| Crystal | Space group | Method | net magnetic moment μ [μB/atom] |
|---|---|---|---|
| Fe₂Li₂OSe₃ | C2 | r2SCAN meta-GGA | 0.00 |
| U-Os compound UOs | I2₁3 | r2SCAN meta-GGA | 0.00 |
| calcium iron oxide Ca₄Fe₄O₁₁ | Pm | r2SCAN meta-GGA | 0.00 |
| Pb2BrF3 | P31m | DFT (PBE) | 0.00 |
| cubic Rb₃Sb | - | HSEsol | 0.00 |
| rubidium titanium telluride Rb₄TiTe₄ | I4̄2m | r2SCAN+rVV10 | 0.00 |
| cadmium manganese telluride Cd₃MnTe₄ | Pnma | r2SCAN+rVV10 | 0.00 |
| vanadium oxide V₅O₆ | C2/m | r2SCAN meta-GGA | 0.00 |
| CsNa5S3 | P4/nmm | r2SCAN meta-GGA | 0.00 |
| hafnium titanium oxide HfTiO₄ | P4̄m2 | HSE06 hybrid DFT | 0.00 |
| Y₂O₂Se | P3̄m1 | DFT (PBE) | 0.00 |
| potassium sodium niobium oxide KNa₂NbO₄ | I4̄2m | r2SCAN meta-GGA | 0.00 |